[r²SCAN] Rh8Pt(110) (I4/mmm), 11.4 Å thin film: theoretical bandgap = 0.00 eV
[sX-LDA] Pt2BiSbAs2 (P2_1): theoretical bandgap = 0.00 eV
[HSE06] MgBeSn2As4(100) (I-4), 11.6 Å thin film: theoretical bandgap = 1.24 eV
[GW (G0W0@r2SCAN)] Cs2HgTe2 (Ibam): theoretical bandgap = 2.70 eV
[MGGAC] LiTaCoAl (F-43m): theoretical bandgap = 1.18 eV
[PBEsol] Mg2C(110) (Fm-3m), 15.3 Å thin film: theoretical bandgap = 0.64 eV
[r²SCAN] Ta8NiPt3 (P422): theoretical bandgap = 0.00 eV
[PBEsol] AcTlSe2 (R-3m): theoretical bandgap = 1.64 eV
[HSE06] In2TeMoO8 (Cmmm) (remark: doubtful: the cell's symmetry or starting geometry may have kept it from a lower structure): theoretical bandgap = 0.68 eV
[HSE06] Pt5NiGeSi2 (I-4m2): theoretical bandgap = 0.00 eV
[HSE12s] Ti2Co, (001)-oriented film, t_film ≈ 10 Å, surface ∥ parent {100}_cubic: theoretical bandgap = 0.00 eV
[r²SCAN] HfRhCoGa(110) (F-43m), 6.5 Å thin film: theoretical bandgap = 0.00 eV
[HSE06] Ir2Rh (Immm), (001) surface, 8.1 Å film: theoretical bandgap = 0.00 eV
[PBEsol+D3(BJ)] ZnTe(010) (Pmmn), 19.8 Å thin film: theoretical bandgap = 1.27 eV [expt.: bulk ZnTe (zincblende, F-43m): band gap = 2.3 eV]
[HSE06+D3] Hf2SnSe6 (P-31m), isolated sheet, 1-layer slab: theoretical bandgap = 0.88 eV
[HSE06] Ti4Co(100) (I4/m), 3.5 Å thin film: theoretical bandgap = 0.00 eV
[r²SCAN] CsMgTlTe2 (C2/m), (010) surface, 7.0 Å film: theoretical bandgap = 2.05 eV
[HSEsol] NiCu8Ga6 (R-3): theoretical bandgap = 0.00 eV
[HSE06] In2Al3PAs4 (Cm), (010) surface, 6.1 Å film: theoretical bandgap = 1.04 eV
[HSEsol] ScInAl2N4(11-20) (P3m1), 8.3 Å thin film: theoretical bandgap = 2.50 eV
[MS2] Hf8B5C3 (I4/mmm): theoretical bandgap = 0.00 eV
[HSE06] Ba3Ag5(110) (Cmcm), 8.9 Å thin film: theoretical bandgap = 0.00 eV
[HSE06] Bi3TeSe3(010) (P2_1/m), 4.0 Å thin film: theoretical bandgap = 0.00 eV
[HSE06] TaMo5(11-20) (P-3m1), 8.9 Å thin film: theoretical bandgap = 0.00 eV